Within r2SCAN, Rh6ZrSi4 (P-6m2) is found to have a B_0 of 236 GPa.
Within r2SCAN+rVV10, tetragonal CsN3 is found to have a B_0 of 21 GPa. In the lab, CsN3 (I4/mcm) shows a bulk modulus of 18 GPa.
Within PBE, Cr2CeSi2N (P4/mmm) is found to have a B_0 of 162 GPa.
Within r2SCAN, Zr6NiGa2 (P-62m) is found to have a B_0 of 114 GPa.